Relaxed structures from a DFT study of the reaction O-H* + WF6 → O-WF5* + HF (first ligand exchange) on hydroxylated wurtzite ZnO(10-10), with 3.0 terminal OH, 3.0 bridging OH and 3.0 H2O per nm²

They can include metastable forms and reference structures, such as a clean host or a free molecule. Learned potentials proposed many of the starting structures, and made any amorphous part.

A slab (F6H32O80WZn64), relaxed in r2SCAN+rVV10 with the first 88 atoms held:
183
Lattice="12.9027 0 0 0 10.3924 0 0 0 30" pbc="T T F"
H 1.854 4.167 6.003
H 8.318 4.17 6.008
H 1.847 9.373 6
H 8.319 9.37 6.008
H 6.069 4.037 6.57
H 12.515 4.037 6.569
H 6.075 9.238 6.571
H 12.517 9.236 6.568
O 1.286 4.003 6.761
O 5.088 4.026 6.765
O 7.744 4.007 6.762
O 11.533 4.026 6.764
O 1.282 9.206 6.76
O 5.092 9.226 6.764
O 7.747 9.205 6.763
O 11.533 9.224 6.76
H 4.942 3.122 7.176
H 11.389 3.121 7.174
H 4.946 8.321 7.171
H 11.388 8.32 7.169
H 1.544 2.453 7.562
H 7.999 2.456 7.565
H 1.546 7.647 7.561
H 8.002 7.651 7.565
O 4.84 1.925 8.349
O 11.291 1.925 8.347
Zn 1.596 5.087 8.326
Zn 8.048 5.091 8.327
O 4.841 7.121 8.347
O 11.292 7.121 8.347
Zn 1.595 10.286 8.326
Zn 8.048 10.287 8.33
Zn 4.858 0.016 8.387
Zn 11.307 0.016 8.384
O 1.598 1.899 8.387
O 8.049 1.902 8.389
Zn 4.857 5.212 8.388
Zn 11.308 5.212 8.388
O 1.599 7.095 8.386
O 8.051 7.097 8.39
Zn 3.285 2.573 9.286
Zn 6.37 2.577 9.334
Zn 9.738 2.574 9.289
Zn 12.822 2.575 9.333
O 3.223 4.545 9.29
O 9.675 4.546 9.292
Zn 3.287 7.769 9.285
Zn 6.372 7.772 9.333
Zn 9.739 7.77 9.288
Zn 12.823 7.772 9.332
O 3.223 9.742 9.289
O 9.676 9.742 9.292
O 0.008 4.541 9.365
O 6.46 4.542 9.366
O 0.007 9.737 9.365
O 6.46 9.737 9.367
O 3.217 1.942 11.145
O 9.669 1.943 11.146
O 3.217 7.139 11.144
O 9.669 7.139 11.147
O 0 1.941 11.18
O 6.451 1.942 11.181
Zn 0.002 5.164 11.217
Zn 3.221 5.161 11.169
Zn 6.453 5.164 11.218
Zn 9.673 5.161 11.171
O 0 7.138 11.18
O 6.451 7.138 11.181
Zn 0.001 10.359 11.217
Zn 3.221 10.357 11.169
Zn 6.452 10.36 11.218
Zn 9.673 10.357 11.171
Zn 1.617 2.58 12.08
Zn 4.825 2.575 12.082
Zn 8.068 2.58 12.08
Zn 11.278 2.576 12.082
O 1.624 4.546 12.136
O 4.824 4.545 12.131
O 8.075 4.546 12.136
O 11.277 4.545 12.132
Zn 1.617 7.776 12.079
Zn 4.826 7.771 12.081
Zn 8.068 7.777 12.08
Zn 11.279 7.772 12.082
O 1.623 9.742 12.136
O 4.824 9.74 12.131
O 8.075 9.743 12.136
O 11.276 9.74 12.132
O 8.062 1.959 13.947
O 1.59 7.154 13.945
O 8.053 7.15 13.948
Zn 1.589 0.006 13.979
O 1.594 1.975 13.952
O 4.843 1.964 13.959
O 11.287 1.956 13.955
Zn 1.619 5.19 13.988
Zn 4.845 5.187 13.985
Zn 8.074 5.185 13.989
Zn 11.283 5.185 13.987
O 4.847 7.156 13.957
O 11.278 7.157 13.964
Zn 4.85 10.379 13.985
Zn 8.074 10.381 13.99
Zn 11.278 10.373 13.99
Zn 3.214 7.794 14.844
Zn 3.216 2.6 14.859
Zn 6.464 2.562 14.908
Zn 9.669 2.579 14.898
Zn 12.888 2.578 14.91
O 6.455 4.541 14.921
O 0.01 4.557 14.918
O 3.231 4.574 14.944
O 9.675 4.554 14.926
Zn 6.463 7.775 14.924
Zn 9.65 7.768 14.92
Zn 12.891 7.776 14.908
O 9.672 9.744 14.919
O 3.208 9.76 14.865
O 6.463 9.751 14.915
O 12.901 9.753 14.926
O 9.655 1.938 16.734
O 3.187 1.973 16.704
Zn 6.496 5.202 16.75
O 3.175 7.188 16.696
Zn 3.269 10.387 16.706
O 6.481 1.95 16.783
O 12.885 1.964 16.785
Zn 9.749 5.206 16.783
Zn 12.82 5.189 16.762
Zn 3.261 5.26 16.77
O 6.453 7.136 16.783
O 0.003 7.153 16.789
O 9.616 7.158 16.765
Zn 6.428 10.349 16.79
Zn 9.726 10.359 16.781
Zn 12.813 10.383 16.785
O 4.812 9.783 17.642
Zn 4.825 2.454 17.665
Zn 11.249 2.617 17.713
O 4.844 4.443 17.654
O 1.626 4.516 17.724
O 8.079 4.496 17.725
O 11.301 4.527 17.726
Zn 1.628 7.744 17.722
Zn 11.237 7.818 17.685
Zn 4.852 7.869 17.704
O 1.611 9.733 17.693
O 8.071 9.669 17.73
O 11.284 9.722 17.734
Zn 1.6 2.473 17.754
Zn 8.085 2.498 17.807
Zn 7.995 7.657 17.969
H 1.674 10.285 18.52
H 5.044 4.81 18.559
H 1.596 4.921 18.606
H 8.181 5.056 18.555
H 8.104 10.23 18.551
H 11.187 0.536 18.936
H 11.305 5.725 18.896
H 4.73 0.495 18.969
O 3.969 6.889 19.203
O 1.931 1.425 19.323
O 4.583 1.412 19.34
O 8.395 1.398 19.341
O 11.036 1.442 19.33
O 11.205 6.627 19.326
O 8.654 6.503 19.367
H 3.605 1.43 19.549
H 10.051 1.445 19.532
H 10.198 6.622 19.549
O 1.224 6.898 19.532
F 6.167 7.908 19.465
F 5.871 5.428 19.737
H 0.311 6.944 19.863
H 1.376 1.573 20.094
H 7.853 1.558 20.119
H 8.095 6.574 20.154
H 1.868 7.01 20.281
W 4.873 6.87 20.736
F 3.043 7.096 21.443
F 4.842 8.611 21.377
F 6.548 6.833 21.639
F 4.53 5.336 21.724

A slab (F6H32O80WZn64), relaxed in r2SCAN+rVV10 with the first 88 atoms held:
183
Lattice="12.9027 0 0 0 10.3924 0 0 0 30" pbc="T T F"
H 1.854 4.167 6.003
H 8.318 4.17 6.008
H 1.847 9.373 6
H 8.319 9.37 6.008
H 6.069 4.037 6.57
H 12.515 4.037 6.569
H 6.075 9.238 6.571
H 12.517 9.236 6.568
O 1.286 4.003 6.761
O 5.088 4.026 6.765
O 7.744 4.007 6.762
O 11.533 4.026 6.764
O 1.282 9.206 6.76
O 5.092 9.226 6.764
O 7.747 9.205 6.763
O 11.533 9.224 6.76
H 4.942 3.122 7.176
H 11.389 3.121 7.174
H 4.946 8.321 7.171
H 11.388 8.32 7.169
H 1.544 2.453 7.562
H 7.999 2.456 7.565
H 1.546 7.647 7.561
H 8.002 7.651 7.565
O 4.84 1.925 8.349
O 11.291 1.925 8.347
Zn 1.596 5.087 8.326
Zn 8.048 5.091 8.327
O 4.841 7.121 8.347
O 11.292 7.121 8.347
Zn 1.595 10.286 8.326
Zn 8.048 10.287 8.33
Zn 4.858 0.016 8.387
Zn 11.307 0.016 8.384
O 1.598 1.899 8.387
O 8.049 1.902 8.389
Zn 4.857 5.212 8.388
Zn 11.308 5.212 8.388
O 1.599 7.095 8.386
O 8.051 7.097 8.39
Zn 3.285 2.573 9.286
Zn 6.37 2.577 9.334
Zn 9.738 2.574 9.289
Zn 12.822 2.575 9.333
O 3.223 4.545 9.29
O 9.675 4.546 9.292
Zn 3.287 7.769 9.285
Zn 6.372 7.772 9.333
Zn 9.739 7.77 9.288
Zn 12.823 7.772 9.332
O 3.223 9.742 9.289
O 9.676 9.742 9.292
O 0.008 4.541 9.365
O 6.46 4.542 9.366
O 0.007 9.737 9.365
O 6.46 9.737 9.367
O 3.217 1.942 11.145
O 9.669 1.943 11.146
O 3.217 7.139 11.144
O 9.669 7.139 11.147
O 0 1.941 11.18
O 6.451 1.942 11.181
Zn 0.002 5.164 11.217
Zn 3.221 5.161 11.169
Zn 6.453 5.164 11.218
Zn 9.673 5.161 11.171
O 0 7.138 11.18
O 6.451 7.138 11.181
Zn 0.001 10.359 11.217
Zn 3.221 10.357 11.169
Zn 6.452 10.36 11.218
Zn 9.673 10.357 11.171
Zn 1.617 2.58 12.08
Zn 4.825 2.575 12.082
Zn 8.068 2.58 12.08
Zn 11.278 2.576 12.082
O 1.624 4.546 12.136
O 4.824 4.545 12.131
O 8.075 4.546 12.136
O 11.277 4.545 12.132
Zn 1.617 7.776 12.079
Zn 4.826 7.771 12.081
Zn 8.068 7.777 12.08
Zn 11.279 7.772 12.082
O 1.623 9.742 12.136
O 4.824 9.74 12.131
O 8.075 9.743 12.136
O 11.276 9.74 12.132
O 8.056 1.961 13.948
Zn 1.601 0.001 13.98
O 1.6 1.97 13.951
O 4.844 1.962 13.959
O 11.284 1.96 13.954
Zn 1.62 5.198 13.982
Zn 4.853 5.191 13.983
Zn 8.067 5.187 13.991
Zn 11.275 5.181 13.986
O 1.611 7.164 13.958
O 4.851 7.159 13.963
O 8.041 7.153 13.951
O 11.269 7.153 13.954
Zn 4.853 10.376 13.986
Zn 8.068 10.383 13.99
Zn 11.274 10.38 13.985
Zn 3.219 2.601 14.856
Zn 6.463 2.565 14.915
Zn 9.665 2.584 14.898
Zn 12.89 2.582 14.899
O 6.45 4.546 14.935
O 0.012 4.558 14.901
O 3.233 4.577 14.935
O 9.67 4.557 14.924
Zn 3.236 7.783 14.884
Zn 6.461 7.776 14.948
Zn 9.645 7.769 14.915
Zn 12.881 7.781 14.875
O 9.671 9.744 14.909
O 3.214 9.751 14.877
O 6.462 9.753 14.924
O 12.901 9.755 14.91
Zn 3.289 0.015 16.707
O 9.652 1.933 16.727
O 3.195 1.991 16.707
Zn 12.807 5.181 16.746
Zn 12.797 0.006 16.761
O 6.475 1.957 16.79
O 12.883 1.971 16.772
Zn 3.25 5.242 16.757
Zn 6.493 5.214 16.765
Zn 9.749 5.214 16.785
O 6.432 7.147 16.813
O 12.886 7.148 16.75
O 3.218 7.176 16.763
O 9.616 7.165 16.755
Zn 6.433 10.353 16.8
Zn 9.726 10.356 16.772
Zn 1.586 7.79 17.612
Zn 1.594 2.472 17.746
Zn 4.829 2.47 17.681
Zn 11.244 2.614 17.706
O 1.615 4.508 17.706
O 4.828 4.461 17.683
O 8.077 4.491 17.715
O 11.3 4.518 17.709
Zn 11.236 7.816 17.697
O 8.082 9.674 17.723
O 11.289 9.722 17.722
O 1.606 9.76 17.658
O 4.816 9.799 17.663
Zn 8.089 2.5 17.807
Zn 4.862 7.883 17.793
Zn 8.007 7.658 17.979
H 8.204 5.06 18.541
H 8.113 10.23 18.547
H 1.665 10.303 18.495
H 1.577 4.934 18.579
H 5.039 4.855 18.572
H 11.188 0.531 18.924
H 11.368 5.752 18.927
H 4.727 0.508 18.964
O 1.917 1.412 19.313
O 4.574 1.422 19.348
O 8.403 1.401 19.339
O 11.04 1.436 19.322
O 8.717 6.458 19.322
O 11.228 6.652 19.326
O 1.56 6.853 19.429
H 3.594 1.434 19.549
H 10.056 1.441 19.527
H 10.204 6.607 19.505
O 4.069 7.19 19.5
F 6.359 8.033 19.466
F 5.959 5.61 19.617
H 2.5 6.996 19.755
H 1.351 1.553 20.077
H 7.862 1.553 20.119
H 8.206 6.523 20.144
H 0.922 7.085 20.115
W 5.222 7.012 20.881
F 6.997 6.775 21.537
F 5.487 8.711 21.587
F 4.938 5.384 21.739
F 3.67 7.295 21.93

A slab (F6H32O80WZn64), relaxed in r2SCAN+rVV10 with the first 88 atoms held:
183
Lattice="12.9027 0 0 0 10.3924 0 0 0 30" pbc="T T F"
H 1.854 4.167 6.003
H 8.318 4.17 6.008
H 1.847 9.373 6
H 8.319 9.37 6.009
H 6.069 4.037 6.57
H 12.515 4.037 6.569
H 6.075 9.238 6.571
H 12.516 9.236 6.568
O 1.286 4.004 6.761
O 5.088 4.026 6.765
O 7.744 4.007 6.762
O 11.533 4.026 6.764
O 1.282 9.206 6.76
O 5.092 9.226 6.764
O 7.748 9.205 6.763
O 11.533 9.224 6.76
H 4.942 3.122 7.176
H 11.389 3.121 7.174
H 4.946 8.321 7.171
H 11.388 8.32 7.169
H 1.544 2.453 7.562
H 7.999 2.456 7.565
H 1.546 7.647 7.561
H 8.002 7.651 7.565
O 4.84 1.925 8.349
O 11.291 1.925 8.347
Zn 1.596 5.087 8.326
Zn 8.048 5.091 8.327
O 4.842 7.121 8.347
O 11.292 7.121 8.347
Zn 1.596 10.286 8.326
Zn 8.048 10.287 8.33
Zn 4.858 0.016 8.388
Zn 11.308 0.016 8.384
O 1.598 1.9 8.387
O 8.049 1.902 8.39
Zn 4.858 5.212 8.388
Zn 11.308 5.212 8.388
O 1.599 7.095 8.386
O 8.051 7.097 8.39
Zn 3.285 2.573 9.286
Zn 6.37 2.577 9.334
Zn 9.738 2.574 9.288
Zn 12.822 2.575 9.333
O 3.223 4.545 9.29
O 9.675 4.546 9.292
Zn 3.287 7.769 9.285
Zn 6.372 7.772 9.333
Zn 9.739 7.77 9.288
Zn 12.823 7.772 9.332
O 3.223 9.742 9.289
O 9.676 9.742 9.292
O 0.008 4.541 9.365
O 6.46 4.542 9.366
O 0.007 9.737 9.365
O 6.46 9.737 9.367
O 3.217 1.942 11.145
O 9.669 1.943 11.146
O 3.217 7.139 11.144
O 9.669 7.139 11.147
O 0 1.941 11.18
O 6.451 1.942 11.182
Zn 0.002 5.164 11.217
Zn 3.221 5.161 11.169
Zn 6.453 5.164 11.218
Zn 9.673 5.161 11.171
O 0 7.138 11.18
O 6.451 7.138 11.181
Zn 0.001 10.359 11.217
Zn 3.221 10.357 11.169
Zn 6.452 10.36 11.218
Zn 9.673 10.357 11.171
Zn 1.617 2.58 12.08
Zn 4.825 2.576 12.082
Zn 8.068 2.58 12.08
Zn 11.278 2.576 12.082
O 1.624 4.546 12.136
O 4.824 4.545 12.131
O 8.075 4.546 12.136
O 11.277 4.545 12.132
Zn 1.617 7.776 12.079
Zn 4.826 7.771 12.081
Zn 8.068 7.777 12.08
Zn 11.279 7.772 12.082
O 1.624 9.742 12.136
O 4.824 9.74 12.131
O 8.075 9.743 12.136
O 11.276 9.74 12.132
O 8.042 1.96 13.944
O 1.62 1.965 13.961
O 4.825 1.961 13.968
O 11.294 1.959 13.952
Zn 1.622 5.186 13.993
Zn 4.831 5.178 13.987
Zn 8.055 5.193 13.986
Zn 11.288 5.187 13.981
O 1.606 7.159 13.953
O 4.837 7.153 13.954
O 8.046 7.16 13.95
O 11.292 7.158 13.954
Zn 1.619 10.389 13.99
Zn 4.835 10.381 13.986
Zn 8.055 10.385 13.986
Zn 11.296 10.38 13.982
Zn 0.005 2.584 14.891
Zn 3.221 2.561 14.944
Zn 6.443 2.588 14.908
Zn 9.66 2.59 14.854
O 3.224 4.535 14.916
O 0.002 4.56 14.911
O 6.452 4.564 14.921
O 9.669 4.56 14.899
Zn -0.001 7.782 14.9
Zn 3.222 7.793 14.879
Zn 6.444 7.767 14.918
Zn 9.665 7.776 14.872
O 6.45 9.745 14.918
O 9.674 9.748 14.89
O 0.009 9.759 14.927
O 3.222 9.77 14.938
O 9.651 1.949 16.694
Zn 9.734 5.202 16.747
O 3.229 7.159 16.719
O 9.655 7.166 16.722
Zn 9.74 10.379 16.73
O 0.006 1.961 16.765
O 3.189 1.952 16.835
O 6.446 1.963 16.766
Zn 3.326 5.193 16.757
Zn 6.388 5.18 16.788
Zn 12.81 5.208 16.762
O 6.447 7.156 16.793
O 12.877 7.178 16.777
Zn 3.311 10.38 16.8
Zn 6.391 10.387 16.769
Zn 12.84 10.387 16.782
Zn 11.249 2.643 17.615
O 1.603 4.587 17.644
O 4.847 4.528 17.733
O 8.072 4.501 17.691
O 11.275 4.541 17.711
Zn 1.617 7.649 17.733
Zn 4.824 7.821 17.722
Zn 11.254 7.836 17.704
O 1.61 9.68 17.702
O 8.071 9.712 17.688
O 11.281 9.751 17.728
Zn 8.06 2.489 17.753
Zn 1.586 2.597 17.762
Zn 4.83 2.622 17.78
Zn 8.065 7.704 17.77
O 4.855 9.733 17.75
H 1.663 5.104 18.494
H 8.121 5.051 18.518
H 8.148 10.275 18.505
H 1.699 10.006 18.615
H 11.173 0.514 18.822
H 5.062 0.466 18.925
H 4.737 5.729 18.938
H 11.184 5.746 18.921
O 5.289 1.373 19.306
O 8.488 1.431 19.308
O 11.073 1.427 19.262
O 1.944 6.627 19.322
O 4.587 6.637 19.33
O 8.384 6.614 19.321
O 11.03 6.651 19.317
H 10.091 1.47 19.508
H 3.604 6.647 19.528
H 10.046 6.654 19.514
O 0.733 2.088 19.575
F 2.893 2.806 19.57
H 12.688 1.87 19.747
H 7.875 1.534 20.041
F 2.451 0.339 20.09
H 4.773 1.512 20.12
H 1.393 6.781 20.094
H 7.827 6.771 20.089
W 1.966 1.906 21.085
F 3.829 1.96 21.533
F 0.255 1.882 21.849
F 1.992 3.612 21.77
F 2.108 0.701 22.486

A slab (F5H31O80WZn64), relaxed in r2SCAN+rVV10 with the first 88 atoms held:
181
Lattice="12.9027 0 0 0 10.3924 0 0 0 30" pbc="T T F"
H 1.854 4.167 6.003
H 8.318 4.17 6.008
H 1.847 9.373 6
H 8.319 9.37 6.008
H 6.069 4.037 6.57
H 12.515 4.037 6.569
H 6.075 9.238 6.571
H 12.517 9.236 6.568
O 1.286 4.003 6.761
O 5.088 4.026 6.765
O 7.744 4.007 6.762
O 11.533 4.026 6.764
O 1.282 9.206 6.76
O 5.092 9.226 6.764
O 7.747 9.205 6.763
O 11.533 9.224 6.76
H 4.942 3.122 7.176
H 11.389 3.121 7.174
H 4.946 8.321 7.171
H 11.388 8.32 7.169
H 1.544 2.453 7.562
H 7.999 2.456 7.565
H 1.546 7.647 7.561
H 8.002 7.651 7.565
O 4.84 1.925 8.349
O 11.291 1.925 8.347
Zn 1.596 5.087 8.326
Zn 8.048 5.091 8.327
O 4.841 7.121 8.347
O 11.292 7.121 8.347
Zn 1.595 10.286 8.326
Zn 8.048 10.287 8.33
Zn 4.858 0.016 8.387
Zn 11.307 0.016 8.384
O 1.598 1.899 8.387
O 8.049 1.902 8.389
Zn 4.857 5.212 8.388
Zn 11.308 5.212 8.388
O 1.599 7.095 8.386
O 8.051 7.097 8.39
Zn 3.285 2.573 9.286
Zn 6.37 2.577 9.334
Zn 9.738 2.574 9.289
Zn 12.822 2.575 9.333
O 3.223 4.545 9.29
O 9.675 4.546 9.292
Zn 3.287 7.769 9.285
Zn 6.372 7.772 9.333
Zn 9.739 7.77 9.288
Zn 12.823 7.772 9.332
O 3.223 9.742 9.289
O 9.676 9.742 9.292
O 0.008 4.541 9.365
O 6.46 4.542 9.366
O 0.007 9.737 9.365
O 6.46 9.737 9.367
O 3.217 1.942 11.145
O 9.669 1.943 11.146
O 3.217 7.139 11.144
O 9.669 7.139 11.147
O 0 1.941 11.18
O 6.451 1.942 11.181
Zn 0.002 5.164 11.217
Zn 3.221 5.161 11.169
Zn 6.453 5.164 11.218
Zn 9.673 5.161 11.171
O 0 7.138 11.18
O 6.451 7.138 11.181
Zn 0.001 10.359 11.217
Zn 3.221 10.357 11.169
Zn 6.452 10.36 11.218
Zn 9.673 10.357 11.171
Zn 1.617 2.58 12.08
Zn 4.825 2.575 12.082
Zn 8.068 2.58 12.08
Zn 11.278 2.576 12.082
O 1.624 4.546 12.136
O 4.824 4.545 12.131
O 8.075 4.546 12.136
O 11.277 4.545 12.132
Zn 1.617 7.776 12.079
Zn 4.826 7.771 12.081
Zn 8.068 7.777 12.08
Zn 11.279 7.772 12.082
O 1.623 9.742 12.136
O 4.824 9.74 12.131
O 8.075 9.743 12.136
O 11.276 9.74 12.132
O 4.837 7.149 13.95
O 8.07 7.156 13.945
O 1.599 1.964 13.954
O 4.837 1.96 13.952
O 8.054 1.964 13.952
O 11.284 1.958 13.954
Zn 1.61 5.191 13.991
Zn 4.831 5.177 13.988
Zn 8.056 5.187 13.991
Zn 11.277 5.186 13.982
O 1.612 7.161 13.962
O 11.293 7.159 13.963
Zn 1.616 10.385 13.991
Zn 4.837 10.381 13.983
Zn 8.07 10.389 13.988
Zn 11.287 10.378 13.984
Zn 3.22 2.601 14.871
Zn 6.448 2.568 14.916
Zn 9.666 2.588 14.885
Zn 12.892 2.583 14.901
O 6.447 4.543 14.908
O 3.213 4.575 14.935
O 9.668 4.562 14.917
O 12.897 4.562 14.916
Zn 0.001 7.777 14.904
Zn 3.234 7.76 14.901
Zn 6.457 7.788 14.875
Zn 9.669 7.776 14.898
O 3.223 9.732 14.902
O 9.676 9.749 14.915
O 0.002 9.751 14.92
O 6.457 9.764 14.913
O 3.23 1.954 16.705
O 9.657 1.971 16.733
O 6.471 7.153 16.714
Zn 3.334 10.39 16.739
Zn 9.751 0.008 16.76
Zn 12.816 0.001 16.772
O 6.447 1.956 16.79
O 12.864 1.968 16.774
Zn 3.299 5.178 16.808
Zn 6.362 5.189 16.759
Zn 9.716 5.182 16.773
Zn 12.808 5.184 16.768
O 3.243 7.149 16.782
O 0.021 7.157 16.795
O 9.677 7.152 16.758
Zn 6.398 10.378 16.78
Zn 1.616 2.439 17.709
Zn 4.822 2.628 17.715
Zn 11.257 2.644 17.723
O 1.591 4.465 17.65
O 4.839 4.533 17.744
O 8.045 4.51 17.69
O 11.271 4.559 17.747
Zn 8.065 7.696 17.75
Zn 1.638 7.776 17.676
Zn 4.875 7.821 17.714
Zn 11.276 7.837 17.7
O 4.849 9.726 17.721
O 8.081 9.703 17.691
O 11.287 9.737 17.737
O 1.622 9.76 17.658
Zn 8.059 2.509 17.775
H 8.001 5.083 18.507
H 1.671 10.293 18.501
H 8.12 10.257 18.517
H 1.476 4.71 18.586
H 4.737 0.535 18.925
H 11.185 0.555 18.937
H 11.212 5.69 18.894
H 4.955 5.775 19.01
O 1.931 1.421 19.306
O 4.585 1.44 19.32
O 8.376 1.41 19.322
O 11.024 1.458 19.331
O 7.773 6.598 19.301
O 11.09 6.616 19.294
O 5.15 6.69 19.342
H 3.603 1.452 19.517
H 10.04 1.459 19.522
H 6.137 6.675 19.52
O 1.828 7.124 19.509
H 8.395 6.723 20.023
H 1.387 1.629 20.071
H 7.818 1.565 20.089
H 11.677 6.716 20.061
F 0.711 4.878 20.178
F 3.171 5.24 20.875
W 1.664 6.296 21.058
F 12.871 7.098 21.336
F 2.529 7.567 22.064
F 1.258 5.345 22.634

A slab (F5H31O80WZn64), relaxed in r2SCAN+rVV10 with the first 88 atoms held:
181
Lattice="12.9027 0 0 0 10.3924 0 0 0 30" pbc="T T F"
H 1.854 4.167 6.003
H 8.318 4.17 6.008
H 1.847 9.373 6
H 8.319 9.37 6.008
H 6.069 4.037 6.57
H 12.515 4.037 6.569
H 6.075 9.238 6.571
H 12.517 9.236 6.568
O 1.286 4.003 6.761
O 5.088 4.026 6.765
O 7.744 4.007 6.762
O 11.533 4.026 6.764
O 1.282 9.206 6.76
O 5.092 9.226 6.764
O 7.747 9.205 6.763
O 11.533 9.224 6.76
H 4.942 3.122 7.176
H 11.389 3.121 7.174
H 4.946 8.321 7.171
H 11.388 8.32 7.169
H 1.544 2.453 7.562
H 7.999 2.456 7.565
H 1.546 7.647 7.561
H 8.002 7.651 7.565
O 4.84 1.925 8.349
O 11.291 1.925 8.347
Zn 1.596 5.087 8.326
Zn 8.048 5.091 8.327
O 4.841 7.121 8.347
O 11.292 7.121 8.347
Zn 1.595 10.286 8.326
Zn 8.048 10.287 8.33
Zn 4.858 0.016 8.387
Zn 11.307 0.016 8.384
O 1.598 1.899 8.387
O 8.049 1.902 8.389
Zn 4.857 5.212 8.388
Zn 11.308 5.212 8.388
O 1.599 7.095 8.386
O 8.051 7.097 8.39
Zn 3.285 2.573 9.286
Zn 6.37 2.577 9.334
Zn 9.738 2.574 9.289
Zn 12.822 2.575 9.333
O 3.223 4.545 9.29
O 9.675 4.546 9.292
Zn 3.287 7.769 9.285
Zn 6.372 7.772 9.333
Zn 9.739 7.77 9.288
Zn 12.823 7.772 9.332
O 3.223 9.742 9.289
O 9.676 9.742 9.292
O 0.008 4.541 9.365
O 6.46 4.542 9.366
O 0.007 9.737 9.365
O 6.46 9.737 9.367
O 3.217 1.942 11.145
O 9.669 1.943 11.146
O 3.217 7.139 11.144
O 9.669 7.139 11.147
O 0 1.941 11.18
O 6.451 1.942 11.181
Zn 0.002 5.164 11.217
Zn 3.221 5.161 11.169
Zn 6.453 5.164 11.218
Zn 9.673 5.161 11.171
O 0 7.138 11.18
O 6.451 7.138 11.181
Zn 0.001 10.359 11.217
Zn 3.221 10.357 11.169
Zn 6.452 10.36 11.218
Zn 9.673 10.357 11.171
Zn 1.617 2.58 12.08
Zn 4.825 2.575 12.082
Zn 8.068 2.58 12.08
Zn 11.278 2.576 12.082
O 1.624 4.546 12.136
O 4.824 4.545 12.131
O 8.075 4.546 12.136
O 11.277 4.545 12.132
Zn 1.617 7.776 12.079
Zn 4.826 7.771 12.081
Zn 8.068 7.777 12.08
Zn 11.279 7.772 12.082
O 1.623 9.742 12.136
O 4.824 9.74 12.131
O 8.075 9.743 12.136
O 11.276 9.74 12.132
O 8.049 1.962 13.95
O 8.052 7.156 13.945
O 1.604 1.964 13.954
O 4.837 1.961 13.954
O 11.291 1.959 13.953
Zn 1.614 5.196 13.989
Zn 4.831 5.184 13.987
Zn 8.06 5.189 13.986
Zn 11.289 5.18 13.984
O 1.61 7.165 13.964
O 4.832 7.157 13.963
O 11.295 7.152 13.955
Zn 1.615 10.384 13.992
Zn 4.837 10.38 13.983
Zn 8.061 10.388 13.988
Zn 11.289 10.379 13.983
Zn 3.22 2.606 14.871
Zn 6.449 2.571 14.915
Zn 9.667 2.578 14.881
Zn 12.897 2.585 14.903
O 6.449 4.548 14.909
O 9.671 4.55 14.895
O 0.007 4.562 14.922
O 3.216 4.582 14.943
Zn 3.223 7.768 14.912
Zn 6.453 7.786 14.897
Zn 9.668 7.779 14.874
Zn 12.896 7.772 14.911
O 0.003 9.747 14.914
O 3.225 9.74 14.91
O 6.452 9.762 14.925
O 9.672 9.75 14.9
Zn 3.332 0.023 16.741
O 9.654 1.947 16.722
O 3.233 1.982 16.714
Zn 9.744 5.185 16.743
O 9.663 7.148 16.712
O 6.449 1.967 16.792
O 12.88 1.965 16.773
Zn 3.289 5.189 16.808
Zn 6.406 5.186 16.756
Zn 12.822 5.179 16.781
O 0.006 7.151 16.799
O 3.207 7.159 16.803
O 6.454 7.156 16.756
Zn 6.395 10.388 16.789
Zn 9.743 10.377 16.752
Zn 12.807 10.391 16.766
O 1.624 9.79 17.642
Zn 1.613 2.456 17.725
Zn 4.83 2.638 17.716
Zn 11.256 2.618 17.711
O 1.602 4.489 17.707
O 8.068 4.507 17.682
O 11.278 4.522 17.71
O 4.855 4.552 17.735
Zn 1.603 7.801 17.693
Zn 4.853 7.842 17.71
Zn 11.258 7.813 17.719
O 4.842 9.741 17.735
O 8.068 9.695 17.694
O 11.282 9.717 17.718
Zn 8.075 2.507 17.773
Zn 8.07 7.688 17.755
H 8.12 5.087 18.498
H 1.667 10.308 18.492
H 8.119 10.252 18.519
H 1.498 4.752 18.641
H 4.985 5.674 18.82
H 11.184 0.525 18.922
H 4.737 0.56 18.94
H 11.165 5.699 18.898
O 1.945 1.439 19.317
O 8.375 1.401 19.317
O 11.03 1.43 19.317
O 4.583 1.467 19.33
O 5.067 6.588 19.271
O 8.364 6.575 19.294
O 11.011 6.607 19.292
H 10.049 1.436 19.517
H 3.597 1.477 19.518
H 10.037 6.615 19.512
O 1.577 7.41 19.601
H 4.434 6.565 20.009
H 7.741 6.695 20.017
H 1.404 1.631 20.088
H 7.827 1.565 20.089
F 0.848 5.055 20.283
F 3.209 5.966 21.081
W 1.429 6.639 21.184
F 12.633 7.232 21.551
F 2.135 8.026 22.176
F 1.299 5.538 22.705
